First-principles data

According to SOGGA, the Sn_Si defect in hexagonal Ti4SiN3 (space group No. 194) (16.7% Sn) has a D(E) averaged from about 0.4 eV below to about 0.4 eV above E_F of 0.451 states/eV per atom.

According to PBEsol, Mn4Co8ZnIn3 (space group Pm-3m) has a D(E) averaged from about 0.4 eV below to about 0.4 eV above E_F of 1.025 states/eV per atom, a spin polarization near the Fermi level of 24.17 %, a maximum local spin moment of 3.145 μB, a magnetocrystalline anisotropy energy (positive for an easy axis) of 0.000 meV/atom, a uniaxial magnetocrystalline anisotropy constant K_u (positive for easy axis) of 0.000 MJ/m³ and a M_orb for the most magnetic atomic species of 0.021 μB.

According to PBEsol, the neutral Pt_Ir defect (next to 8 Al and 2 Cu) in tetragonal Al8CuPtIr2 (space group No. 89) (24-atom cell) has a D(E) averaged from about 0.4 eV below to about 0.4 eV above E_F of 0.421 states/eV per atom.

According to MS-B86bl, cubic Cr2W (space group No. 227) has a D(E) averaged from about 0.4 eV below to about 0.4 eV above E_F of 1.193 states/eV per atom.

According to HSE06, Zr substituting for Sr in SrY2Al9 (space group R-3m) (1 in 4) has a D(E) averaged from about 0.4 eV below to about 0.4 eV above E_F of 0.376 states/eV per atom.

According to PBEsol, La2Au3Zn4Ga (space group P-4m2) has a D(E) averaged from about 0.4 eV below to about 0.4 eV above E_F of 0.620 states/eV per atom.

At the r2SCAN+D3(BJ) level, the neutral O_i defect in tetragonal MoW4O12 (space group No. 139) (34-atom cell) shows a D(E) averaged from about 0.4 eV below to about 0.4 eV above E_F of 0.306 states/eV per atom, a spin polarization near the Fermi level of -12.58 % and a maximum local spin moment of 1.165 μB.

According to BLYP, trigonal Al8Hf3Sc (space group No. 156) has a D(E) averaged from about 0.4 eV below to about 0.4 eV above E_F of 0.424 states/eV per atom.

At the r2SCAN level, the Se_Bi defect (8-fold site) in monoclinic Bi2RuO6 (space group No. 12) (1 in 8) shows a D(E) averaged from about 0.4 eV below to about 0.4 eV above E_F of 0.367 states/eV per atom.

According to vdW-DF-C09, the neutral V_Pt defect in cubic SnPtMg (space group No. 216) (24-atom cell) has a D(E) averaged from about 0.4 eV below to about 0.4 eV above E_F of 0.431 states/eV per atom.

At the HSE06 level, hexagonal Ir3Ru (space group No. 194) shows a D(E) averaged from about 0.4 eV below to about 0.4 eV above E_F of 0.869 states/eV per atom.

According to MVS, a neutral Se vacancy in Ba2TaS2Se2 (space group I4/mmm) (35-atom cell) has a D(E) averaged from about 0.4 eV below to about 0.4 eV above E_F of 0.407 states/eV per atom.

According to N12, the Si_Ni defect in delta-Ni2Al3 (1 in 18) has a D(E) averaged from about 0.4 eV below to about 0.4 eV above E_F of 0.258 states/eV per atom.

According to PBEsol, tetragonal ScSrSb (space group No. 129) has a D(E) averaged from about 0.4 eV below to about 0.4 eV above E_F of 1.192 states/eV per atom.

According to LDA, Pb substituting for Sc in AlB2-type ScB2 (space group P6/mmm) (6.25% Pb) has a D(E) averaged from about 0.4 eV below to about 0.4 eV above E_F of 0.291 states/eV per atom.

At the HSE06 level, C40 TiSi2 (space group P6222) shows a D(E) averaged from about 0.4 eV below to about 0.4 eV above E_F of 0.310 states/eV per atom.

At the optPBE-vdW level, the neutral V_O defect (2-fold site) in a sheet of Mo2WO8 (33-atom cell) shows a D(E) averaged from about 0.4 eV below to about 0.4 eV above E_F of 0.275 states/eV per atom.

At the vdW-DF2 level, monoclinic Co2RuHfB (space group No. 10) shows a D(E) averaged from about 0.4 eV below to about 0.4 eV above E_F of 0.502 states/eV per atom, a spin polarization near the Fermi level of -25.12 % and a maximum local spin moment of 0.480 μB.

At the vdW-DF-cx level, the Bi_Si defect (next to 6 Ni, 1 Ru and 6 Si) in rhombohedral Ni3RuSi4 (space group No. 146) (1 in 16) shows a D(E) averaged from about 0.4 eV below to about 0.4 eV above E_F of 0.346 states/eV per atom.

At the r2SCAN level, the Li_Au defect (site 1 of 2) in tetragonal AgAu3 (space group No. 139) (1 in 24) shows a D(E) averaged from about 0.4 eV below to about 0.4 eV above E_F of 0.265 states/eV per atom.

At the PBEsol level, La2Pd4ZnAl3 (space group C222) shows a D(E) averaged from about 0.4 eV below to about 0.4 eV above E_F of 0.695 states/eV per atom.

At the rSCAN level, tetragonal Sc2PN (space group No. 123) shows a D(E) averaged from about 0.4 eV below to about 0.4 eV above E_F of 0.072 states/eV per atom and an energy relative to the composition-weighted average of ScN and ScP in their Fm-3m forms of 427.0 meV/atom.

At the HSE06 level, a neutral In-on-Pd antisite in PdIn6 (space group P4/mmm) (28-atom cell) shows a D(E) averaged from about 0.4 eV below to about 0.4 eV above E_F of 0.398 states/eV per atom.

According to SOGGA, cubic SnNiPdZr (space group No. 216) has a D(E) averaged from about 0.4 eV below to about 0.4 eV above E_F of 0.522 states/eV per atom.

According to LDA, trigonal Sn4Te5 (space group No. 164) has a D(E) averaged from about 0.4 eV below to about 0.4 eV above E_F of 0.472 states/eV per atom.

According to PBEsol, cubic AlZrSr2O6 (space group No. 225) has a D(E) averaged from about 0.4 eV below to about 0.4 eV above E_F of 0.483 states/eV per atom.

At the OFR2 level, monoclinic Mo3VGe5Si3 (space group No. 6) shows a D(E) averaged from about 0.4 eV below to about 0.4 eV above E_F of 0.277 states/eV per atom.

According to SCAN, hexagonal Rh3BaGe2 (space group No. 191) (remark: doubtful) has a D(E) averaged from about 0.4 eV below to about 0.4 eV above E_F of 0.369 states/eV per atom.

According to r2SCAN, InAu2Sb (space group P4/mmm) has a D(E) averaged from about 0.4 eV below to about 0.4 eV above E_F of 0.376 states/eV per atom.

According to MS0, the Cu_Mo defect in β-Mn-type Al2Mo3C (1 in 12) has a D(E) averaged from about 0.4 eV below to about 0.4 eV above E_F of 0.531 states/eV per atom.

According to PBEsol, the Hf_Ti defect in tetragonal Sn4TaTi (space group No. 140) (1 in 4) has a D(E) averaged from about 0.4 eV below to about 0.4 eV above E_F of 0.640 states/eV per atom.

At the HSE06 level, the Hf_Nb defect in hexagonal AlCu3Nb2 (space group No. 194) (1 in 12) shows a D(E) averaged from about 0.4 eV below to about 0.4 eV above E_F of 0.520 states/eV per atom, a spin polarization near the Fermi level of -32.84 %, a M_tot per cell of 10.82 μB and a maximum local spin moment of 1.335 μB.